{"formula": "silver palladium oxide Ag2PdO2", "sg": "#71", "xc": "r2SCAN+D3", "formation energy [eV/atom]": -0.32}